Simulation summary

initially bare Nb(110), after adsorbing 13.0 H per nm², reaction H(g) → H(surface), 0.92 nm² cell by r²SCAN+rVV10 (remark: this method missed its lab check) -> integral reaction energy at this coverage, averaged from zero coverage -3.39 eV
SiC in F-43m, in tension along [210], other stresses relaxed by DFT (r2SCAN) -> ε_trans (⊥ load, ⊥ [001]) at ε_axial = +1% -0.1 %, ε_trans (⊥ load, ⊥ [001]) at ε_axial = +2.5% -0.1 %, ε_trans (⊥ load, ⊥ [001]) at ε_axial = +5% -0.2 %, ε_trans (⊥ load, ⊥ [001]) at ε_axial = +7.5% -0.2 %, ε_trans (⊥ load, ⊥ [001]) at ε_axial = +10% -0.1 %, ε_trans (⊥ load, ⊥ [001]) at ε_axial = +12.5% 0.0 %
Sb2Te3, tellurium recoil atom, tetradymite structure, 3-fold coordinated by Sb, 140-atom supercell at 0 K, r2SCAN+rVV10 lattice constants, recoil ~3° from [000-1] and 121° from a bond direction, impact parameter 2.2 Å with the Sb atom 4.8 Å ahead by r²SCAN molecular dynamics (remark: not checked against measurements; from the kinematics of one head-on collision with a free atom) -> kinematic threshold energy Eth of incident Xe ions for any lasting lattice damage 10.4 eV, threshold electron energy for any lasting knock-on damage 427 keV
reaction Al(iPr-amd)(CH3)2* → Al(iPr-amd)(CH3)* + CH3* on Al/Cu-terminated η2-CuAl(001) (axes b < c < a), iPr-amd: N,N'-diisopropylacetamidinate by harmonic transition-state theory on r²SCAN+rVV10//rev-vdW-DF2 (remark: the same calculation in rev-vdW-DF2 missed its lab check on barriers) -> log10 k_fwd (s⁻¹) at 200 °C 13.0, log10 k_fwd (s⁻¹) at 300 °C 13.1, log10 k_fwd (s⁻¹) at 400 °C 13.1, 300 °C reverse rate constant per site at unit coverages, log10(k/s⁻¹) 3.7, log10 of the reactive sticking coefficient at 300 °C 0.0